Ti3InB (Pm-3m) was studied in PET-OMat-S (machine-learned potential), where its G_Hill equals 90.21 GPa, its aggregate Young's modulus Y (VRH) equals 218.0 GPa, its stiffness matrix element C11 equals 278.7 GPa, its stiffness matrix element C12 equals 47.63 GPa, its stiffness matrix element C44 equals 76.41 GPa and its ν_VRH equals 0.208.
Within MACE-MPA-0 (machine-learned potential), NbPt2 (Fd-3m) is found to have a G_Hill of 121.2 GPa, an aggregate Young's modulus Y (VRH) of 305.9 GPa, a stiffness matrix element C11 of 339.0 GPa, a stiffness matrix element C12 of 151.7 GPa, a stiffness matrix element C44 of 144.0 GPa and a ν_VRH of 0.262.
Within MACE-MPA-0 (machine-learned potential), Hf2CSb (P63/mmc) is found to have a G_Hill of 85.31 GPa, an aggregate Young's modulus Y (VRH) of 220.1 GPa, a stiffness matrix element C11 of 276.1 GPa, a stiffness matrix element C12 of 124.5 GPa, a stiffness matrix element C13 of 126.6 GPa and a stiffness matrix element C33 of 263.1 GPa.
Cd3HgS2Te2 (R3m) was studied in DFT-PBEsol, where its G_Hill equals 14.45 GPa, its aggregate Young's modulus Y (VRH) equals 39.42 GPa, its stiffness matrix element C11 equals 71.96 GPa, its stiffness matrix element C12 equals 37.48 GPa, its stiffness matrix element C13 equals 34.14 GPa and its stiffness matrix element C33 equals 79.55 GPa.